Simulation summary

DFT-r2SCAN predicts that a neutral O vacancy (3-fold site) in Ba2LaZrO6 in C2/m (30-atom cell) has an average DOS within approximately ±0.4 eV of the Fermi level of 0.710 states/eV per atom.
TM predicts that Cu₃NiO₆ in No. 65 has an average DOS within approximately ±0.4 eV of the Fermi level of 0.496 states/eV per atom, a spin polarisation near the Fermi level of -0.09 % and a largest single-site spin moment (m_max) of 0.865 μB.